Computed values

crystal & symmetry & theory & E$_f$ [eV/atom] \\
\hline
Zn2NF & I41/amd & GGA-PBEsol & -0.8 \\